DFT results

r2SCAN meta-GGA predicts that Br incorporated on the I sublattice (site 2 of 2) in SnInI₃ (Cmcm) (1 out of 18) has a ΔE_sub of -0.33 eV.